With DFT (r2SCAN), we obtain for a cubic MgPtIn(110) slab in F-43m (13.4-Å-thick slab) an electron work function of 4.0 eV. Calculations on the (001) surface of LaRhGe in C2/m (10.4 Å film) with WC yield an electron work function of 2.1 eV. With DFT-PBEsol, we obtain for Bi substituting for Hf (site 1 of 3) in a sheet of Hf3ZrSeTe7 (1 in 12) an electron work function of 4.9 eV. With hybrid DFT (HSE06), we obtain for a monoclinic YIr3(100) slab in C2/m (4.3-Å-thick slab) an electron work function of 4.3 eV. With hybrid DFT (HSE06), we obtain for a (001) slab of BaAuGa2 (≈14-Å-thick layer with the outermost Ga substituted by Al, indices in the ordered crystal's lattice basis) an electron work function of 3.6 eV. Calculations on a trigonal TaW4Mo(10-10) slab in P-3m1 (11.7-Å-thick slab) with DFT-PBEsol yield an electron work function of 4.3 eV. With HISS, we obtain for a (001) film of RuNiSi (about 10 Å thick (on the ordered crystal's own axes)) an electron work function of 4.8 eV. Calculations on the (100) surface of TiTa2W2Mo4 in C2/m (6.4 Å film) with BEEF-vdW yield an electron work function of 4.5 eV. With DFT-PBEsol, we obtain for an orthorhombic NbPt2(100) slab in Immm (4.2-Å-thick slab) an electron work function of 4.9 eV. Calculations on a rhombohedral Ca4Se3(10-11) slab in R-3m (10.6-Å-thick slab) with DFT (r2SCAN) (remark: doubtful: the cells may differ in a second way, such as a distortion that only some of them made, so their differences needn't come from the stated change) yield an electron work function of 3.8 eV. With HISS, we obtain for an orthorhombic Nb2WMo3(010) slab in Cmmm (20.2-Å-thick slab) an electron work function of 4.7 eV. With HSEsol, we obtain for a tetragonal Ir8Cu(110) slab in I4/mmm (11.4-Å-thick slab) an electron work function of 5.8 eV. With r²SCAN+D3(BJ)-ATM, we obtain for the (001) surface of V8AlGe2 in C2/m (5.6 Å film) (remark: doubtful: a missing or small moment may come from starting with too little spin, or none) an electron work function of 3.7 eV. Calculations on a (001) slab of Ir2Ni (parent-cubic {110} orientation, thickness of about 12 Å, with replacement of the outermost iridium by copper) with DFT (LDA) yield an electron work function of 4.7 eV. With optB88-vdW, we obtain for a (101) slab of Ta3WRu2 (parent-cubic {310} orientation, thickness of about 9 Å, with replacement of the outermost ruthenium by platinum) an electron work function of 4.9 eV. With r²SCAN+rVV10, we obtain for the (100) surface of CaIrNiP2 in I-4m2 (3.9 Å film) an electron work function of 3.9 eV. With hybrid DFT (HSE06), we obtain for a (010) film of FeCo5 (about 10 Å thick) an electron work function of 4.1 eV. Calculations on a hexagonal BaAg2(11-20) slab in P6/mmm (7.2-Å-thick slab) with r²SCAN+SOC yield an electron work function of 2.9 eV. With hybrid DFT (HSE06), we obtain for a trigonal Zn2Al7(10-10) slab in P-31m (12.7-Å-thick slab) an electron work function of 4.1 eV. With rVV10, we obtain for a sheet of NbFeS5 in P21/m (2 layers) an electron work function of 5.0 eV. With HISS, we obtain for a rhombohedral SrNi2Ge(11-20) slab in R-3m (6.1-Å-thick slab) an electron work function of 3.1 eV. With DFT (r2SCAN), we obtain for a trigonal HfZr2TiN4(11-20) slab in P3m1 (4.6-Å-thick slab) an electron work function of 3.7 eV. With DFT (r2SCAN), we obtain for an orthorhombic RuIrCo4(010) slab in Amm2 (3.9-Å-thick slab) an electron work function of 4.6 eV. Calculations on a tetragonal SrCoSi(100) slab in P4/nmm (9.7-Å-thick slab) with HSEsol yield an electron work function of 3.2 eV.